Simulation summary

When a double perovskite Ca2NiWO6(010) slab (8.3-Å-thick slab) is calculated with r²SCAN, the max. atomic spin moment ms is 1.679 μ_B.

We ran PBEsol+D3 on a sheet of CuB2C8N8 [C2/m] (1 layer) and found that its max. atomic spin moment ms is 0.657 μ_B.

When Y4FeGa12 [Im-3m] is calculated with GGA-PBEsol, the max. atomic spin moment ms is 1.384 μ_B.

We ran GGA-PBEsol on an iron vanadate-IV(001) slab (4.8-Å-thick slab) (remark: not the ground state; doubtful: the result may have an error that comes from the set-up or the analysis) and found that its max. atomic spin moment ms is 3.571 μ_B.

When a cadmium substitutional on iron (Cd_Fe) in cubic BaFeO3 (1 in every 7 substituted) is calculated with r²SCAN (remark: doubtful: the result may have an error that comes from the set-up or the analysis), the max. atomic spin moment ms is 2.977 μ_B.

When a nickel substitutional on indium (Ni_In) in a sheet of InSbGeTe4 (1 in every 4 substituted) is calculated with GGA-PBEsol, the max. atomic spin moment ms is 0.301 μ_B.

We ran EV93 on a PbMn2Cl6(11-20) slab [P-31m] (12.9-Å-thick slab) and found that its max. atomic spin moment ms is 4.492 μ_B.

We ran HISS on LiRaFeF6 [P312] and found that its max. atomic spin moment ms is 4.318 μ_B.

When a rhenium substitutional on lutetium (Re_Lu) in fergusonite lutetium tantalate [C2/c] (dopant: Re, 12.5%) is calculated with HSE (remark: doubtful: the result may have an error that comes from the set-up or the analysis), the max. atomic spin moment ms is 1.225 μ_B.

When K3Cu2F7 [I4/mmm] is calculated with HISS, the max. atomic spin moment ms is 0.887 μ_B.

We ran HSE on NbSb13Te21 [R3] and found that its max. atomic spin moment ms is 1.464 μ_B.

We ran r2SCAN+D3(BJ) on CdVO3 [Pnma] and found that its max. atomic spin moment ms is 0.784 μ_B.

When Ba4NiSbO8 [P2/m] is calculated with TASK, the max. atomic spin moment ms is 1.012 μ_B.

When a Tl2RuCl2Br4(001) slab [C2/m] (17.5-Å-thick slab) is calculated with HSE, the max. atomic spin moment ms is 1.628 μ_B.

When praseodymium oxytelluride [I4/mmm] is calculated with HSE, the max. atomic spin moment ms is 1.871 μ_B.

We ran BEEF-vdW on CsCr5S8 [C2/m] (remark: not the ground state) and found that its max. atomic spin moment ms is 2.974 μ_B.

When a TiVO4(110) slab [C2221] (9.2-Å-thick slab) is calculated with HSEsol (remark: doubtful: the cells may differ in a second way, such as a distortion that only some of them made, so their differences needn't come from the stated change), the max. atomic spin moment ms is 1.528 μ_B.

When the (001) surface of K2NiCl4 [I4/mmm] (15.0 Å film) is calculated with r2SCAN+rVV10, the max. atomic spin moment ms is 1.667 μ_B.

We ran r2SCAN+rVV10 on Ca2MnBr6 [P-31m] and found that its max. atomic spin moment ms is 4.622 μ_B.

We ran r2SCAN+D3(BJ)-ATM on the (010) surface of HfVO4 [P2/c] (5.1 Å film) and found that its max. atomic spin moment ms is 0.781 μ_B.

When a LaFeF6(001) slab [Fm-3m] (4.3-Å-thick slab) is calculated with HSE, the max. atomic spin moment ms is 4.146 μ_B.

When VIr2Te6 [C2/m] is calculated with HSE, the max. atomic spin moment ms is 2.333 μ_B.

When Yb2MnS4 [I41/amd] is calculated with GGA-PBEsol (remark: 4f moments left out), the max. atomic spin moment ms is 4.218 μ_B.

We ran SOGGA on rubidium manganese bromide [P63/mmc] (remark: not the ground state) and found that its max. atomic spin moment ms is 4.362 μ_B. When it is measured, the ordered moment is 3.6 μB (CsNiCl3 type, for Mn, extrapolated to 0 K, neutron diffraction).